| Crystal | Space group | Functional | Calculated electronic band gap [eV] |
|---|---|---|---|
| tetragonal Sc3NiRh2 | #123 | DFT-r2SCAN | 0.00 |
| monoclinic KV5Se8 | #8 | DFT-r2SCAN | 0.22 |